First-principles data

When the (100) surface of CoPt8 [#139] (film 12.4 angstroms in thickness) is calculated with vdW-DF2, the electronic density of states near the Fermi level (within about 0.2 eV) is 1.508 states/eV per atom, the DOS spin polarization near EF is -23.03 % and the largest local magnetic moment (spin contribution) is 1.961 Bohr magnetons.

When the (110) surface of IrRh3 [#47] (film 6.6 angstroms in thickness) is calculated with HSE, the electronic density of states near the Fermi level (within about 0.2 eV) is 0.835 states/eV per atom.

When the (100) surface of Sn2SbSe4 [Fdd2] (6.9 Å film) is calculated with rMS-RPBEl, the electronic density of states near the Fermi level (within about 0.2 eV) is 0.373 states/eV per atom.

We ran HSEsol on the (100) surface of In2Sn5 [#71] (film 8.4 angstroms in thickness) and found that its electronic density of states near the Fermi level (within about 0.2 eV) is 0.388 states/eV per atom.

When the (11-20) surface of HfN2Sc [#166] (film 4.8 angstroms in thickness) is calculated with r²SCAN, the electronic density of states near the Fermi level (within about 0.2 eV) is 0.542 states/eV per atom.

We ran GGA-PBEsol on the (110) surface of Bi2SnZn [#122] (film 6.9 angstroms in thickness) and found that its electronic density of states near the Fermi level (within about 0.2 eV) is 0.231 states/eV per atom.

When the (110) surface of CoFe5Pt4 [#47] (film 4.3 angstroms in thickness) is calculated with GGA-PBEsol, the electronic density of states near the Fermi level (within about 0.2 eV) is 0.931 states/eV per atom, the DOS spin polarization near EF is -66.56 % and the largest local magnetic moment (spin contribution) is 3.177 Bohr magnetons.

When the (111) surface of fcc Pd (film 17.9 angstroms in thickness) is calculated with r2SCAN+rVV10, the electronic density of states near the Fermi level (within about 0.2 eV) is 2.175 states/eV per atom.